DFT results

According to r2SCAN molecular dynamics, one impact of a neutral 25 eV Xe atom on rearranged form of amorphous SiO2 with F (incident along the normal, on a line that passes 0.56 Å from F 1.4 Å below the top and 0.92 Å from Si 2.3 Å below the top, slab at 0 K, depths below the host's highest atom, negative above it) (remark: one trajectory, not a mean; a learned potential made the glass) has a distance from the projectile to its nearest atom (at 85 fs) of 2.47 Å, a distance from the projectile to its nearest atom (at 191.8 fs) of 2.79 Å, a distance from the projectile to its nearest atom (at 317.8 fs) of 3.06 Å, a distance from the projectile to its nearest atom (at 473.8 fs) of 3.25 Å and a distance from the projectile to its nearest atom (at 590.8 fs) of 3.88 Å.
At the r2SCAN molecular dynamics level, one impact of a neutral 25 eV F atom on unsupported monolayer h-BN (along the surface normal, projectile path 0.71 Å from B and 0.73 Å from N, each at the top of the surface, 0 K slab, depths from the highest atom of the host, negative above it) (remark: one trajectory, not a mean) shows a distance from the projectile to its nearest atom (at 49.5 fs) of 1.95 Å, a distance from the projectile to its nearest atom (at 76.5 fs) of 1.38 Å, a distance from the projectile to its nearest atom (at 134.2 fs) of 1.69 Å, a distance from the projectile to its nearest atom (at 226.3 fs) of 1.31 Å, a distance from the projectile to its nearest atom (at 303.9 fs) of 1.70 Å and a distance from the projectile to its nearest atom (at 416.8 fs) of 1.59 Å.
At the r2SCAN molecular dynamics level, one impact of a neutral 50 eV Ar atom on hydroxylated monoclinic HfO2(-111), with 2.3 terminal OH, 2.3 bridging OH and 2.3 H2O per nm² (target at 0 K, bombarded at normal incidence, line of incidence 1.16 Å from H (0.2 Å above the surface) and 1.18 Å from O (0.3 Å deep), depth zero at the highest host atom, negative on the vacuum side) (remark: one trajectory, not a mean) shows a distance from the projectile to its nearest atom (at 28 fs) of 2.05 Å, a distance from the projectile to its nearest atom (at 34.3 fs) of 1.91 Å, a distance from the projectile to its nearest atom (at 43.5 fs) of 1.69 Å, a distance from the projectile to its nearest atom (at 68.4 fs) of 2.15 Å, a distance from the projectile to its nearest atom (at 108.6 fs) of 2.86 Å and a distance from the projectile to its nearest atom (at 137.6 fs) of 2.72 Å.
At the r2SCAN molecular dynamics level, one impact of a neutral 25 eV Xe atom on bare Si(100), with buckled dimers (p(2×2)) (incident along the normal, on a line that passes 1.79 Å from Si at the top and 0.84 Å from Si 1.4 Å below the top, slab at 0 K, depths below the host's highest atom, negative above it) (remark: one trajectory, not a mean) shows a distance from the projectile to its nearest atom (at 1.3 fs) of 4.17 Å, a distance from the projectile to its nearest atom (at 11.6 fs) of 3.62 Å, a distance from the projectile to its nearest atom (at 22.3 fs) of 3.09 Å, a distance from the projectile to its nearest atom (at 33.2 fs) of 2.66 Å, a distance from the projectile to its nearest atom (at 44.5 fs) of 2.41 Å and a distance from the projectile to its nearest atom (at 56.5 fs) of 2.36 Å.
At the r2SCAN molecular dynamics level, one impact of a neutral 50 eV Ar atom on Si₀.₅Ge₀.₅(100)-2×1 passivated with one chlorine atom per dimer atom (angle of incidence 55° (normal = 0°), 1.64 Å from Cl 2.0 Å above the top and 1.44 Å from Cl 1.9 Å above the top, 0 K, depth below the topmost host atom, negative for positions above it) (remark: one trajectory, not a mean) shows a distance from the projectile to its nearest atom (at 26.8 fs) of 2.28 Å, a distance from the projectile to its nearest atom (at 31.2 fs) of 2.19 Å, a distance from the projectile to its nearest atom (at 38.9 fs) of 1.70 Å, a distance from the projectile to its nearest atom (at 46.4 fs) of 2.22 Å, a distance from the projectile to its nearest atom (at 63.3 fs) of 2.25 Å and a distance from the projectile to its nearest atom (at 81.2 fs) of 2.02 Å.
According to r2SCAN molecular dynamics, one impact of a neutral 15 eV Ar atom on bare GaN(101̄0) surface (incident along the normal, aimed at a point 0.1 Å from the middle of the widest gap between the top atoms, on a line that passes 1.64 Å from N at the top and 1.73 Å from Ga 0.3 Å below the top, slab at 0 K, depths below the host's highest atom, negative above it) (remark: one trajectory, not a mean) has a distance from the projectile to its nearest atom (at 64.4 fs) of 2.40 Å, a distance from the projectile to its nearest atom (at 84 fs) of 2.70 Å, a distance from the projectile to its nearest atom (at 98.1 fs) of 3.14 Å, a distance from the projectile to its nearest atom (at 112.1 fs) of 3.37 Å and a distance from the projectile to its nearest atom (at 126.1 fs) of 3.65 Å.
According to r2SCAN molecular dynamics, one impact of a neutral 75 eV Ar atom on bare W(110) slab (perpendicular impact on a slab at 0 K, lateral offsets of 0.87 Å from an uppermost W and 0.84 Å from W lying 2.1 Å below the top, depth positive below the highest host atom) (remark: one trajectory, not a mean) has a distance from the projectile to its nearest atom (at 19.4 fs) of 1.36 Å, a distance from the projectile to its nearest atom (at 23.3 fs) of 1.71 Å, a distance from the projectile to its nearest atom (at 36.4 fs) of 1.68 Å, a distance from the projectile to its nearest atom (at 49.6 fs) of 2.57 Å, a distance from the projectile to its nearest atom (at 61.5 fs) of 3.34 Å and a distance from the projectile to its nearest atom (at 73.3 fs) of 4.29 Å.